1. B diffusion into the Si-terminated C49-TiSi2(021) surface, axes a < c < b, 1.2 B atoms/nm², from its most stable site on the surface to that up to 2.37 Å deep: RPBE + harmonic transition-state theory on rescaled rev-vdW-DF2 geometries and vibrations (remark: not checked against measurements; the real surface would probably be partly covered by its own adatoms; the saddle leads to a state with a displaced host atom) log10 k (k in s⁻¹) at 200 °C -1.8, log10 k (k in s⁻¹) at 300 °C 0.8, log10 k (k in s⁻¹) at 400 °C 2.6
2. NH2- and H-passivated Si(100)-2×1 (one of each per dimer, NH2 lining one side of the row and H the other), N atom (bonded to 2 C and Zr; accepting an H bond from N; one of 4 alike) of intact adsorbed Zr(NMe2)4, adsorbed at a surface density of 0.85 × 10¹⁴ per cm²: r2SCAN on r2SCAN+rVV10 geometries ground-state q_Bader(N) -1.28 e, Q_Bader of N (final state, incl. core-hole charge) -1.22 e, core-hole-induced increase in the adsorbate's Bader electron count (overestimates CT) 0.11, range (max − min) of N 1s shifts over like atoms in the initial-state approximation 0.49 eV
3. amorphous In-Ga-Zn-O (In:Ga:Zn = 3:1:2), In atom (bonded to 6 O; 3.81 Å from the defect) at an O vacancy (charge +2; the missing O was bonded to 2 In, 1 Ga and 1 Zn; nearest metals In at 1.9 Å, Ga at 2.0 Å, In at 2.6 Å, In at 2.9 Å and Zn at 3.2 Å): r2SCAN meta-GGA (remark: such values missed their lab check, which had only other elements; a learned potential made the glass; includes a lasting rearrangement of the glass; the sign means little, as η is near 1) C_Q(¹¹⁵In) 229 MHz, quadrupole asymmetry parameter η 0.97
4. wurtzite aluminum nitride (space group P63mc), (Li_Al + Sc_Al) complex, -1 charge state, S = 1/2, symmetry close to Cs: r2SCAN on HSE06 geometries combined contribution of all aluminum atoms to the net spin magnetisation 0.01 electrons, combined contribution of all lithium atoms to the net spin magnetisation 0.02 electrons, combined contribution of all nitrogen atoms to the net spin magnetisation 0.98 electrons, combined contribution of all scandium atoms to the net spin magnetisation 0.00 electrons
5. amorphous In-Ga-Zn-O (In:Ga:Zn = 5:1:6), O atom (bonded to 1 In and 2 Ga; 3.23 Å from the defect) at an O vacancy (charge 0; the missing O was bonded to 2 In and 2 Zn; nearest metals In at 1.8 Å, In at 1.9 Å, Zn at 2.0 Å, Zn at 2.6 Å and Ga at 3.7 Å): HSE06 on r2SCAN geometries (remark: such values missed their lab check; a learned potential made the glass) NQCC C_Q for ¹⁷O 4.23 MHz
6. amorphous In-Ga-Zn-O (In:Ga:Zn = 1:3:6), O atom (bonded to 2 Ga and 2 Zn; 3.67 Å from the defect) at interstitial H (charge -1; as a hydroxyl; nearest metals Ga at 2.5 Å, Zn at 2.5 Å, In at 3.0 Å, In at 3.0 Å and Ga at 3.0 Å): LAK on r2SCAN geometries (remark: such values missed their lab check; a learned potential made the glass; it may ionize in a larger cell; metals trap two of the electrons, and in HSE06 such forms are almost never as stable as charge +1) NQCC C_Q for ¹⁷O 1.90 MHz
7. Tl-doped GaAs (F-43m, 6.25% of Ga sites substituted, 1.4×10²¹ cm⁻³), periodically repeated neutral dopants, lattice constants fixed at the undoped r2SCAN values, no SOC: r2SCAN meta-GGA (remark: not checked against measurements) conduction electron group velocity as a fraction of the undoped band's at the filling level for one electron per dopant atom, corrected for folding by the dopant superlattice 1, conduction-band unfolding weight at the nominal Fermi energy for one electron per impurity 95 %, Tl contribution to the conduction band at the energy reached by filling it with one electron per dopant 7.3 %, site-projected conduction-band weight (replaced atom, before doping, at the level reached with one electron per dopant) 3.9 %
8. amorphous HfO2 with 6.7 F per nm², O atom (bonded to Mo, and to Hf of the surface; one of 2 alike) of intact adsorbed MoO2Cl2, coverage 0.84 per nm²: r2SCAN ΔSCF on r2SCAN+rVV10 geometries (remark: not checked against measurements; one small patch, and a learned potential made the glass; the surface is metastable, as it has a lower form; at best metastable, as a reacted form is lower) initial-state contribution to the O 1s core-level shift relative to O bonded to Mo in gas-phase MoO2Cl2 1.22 eV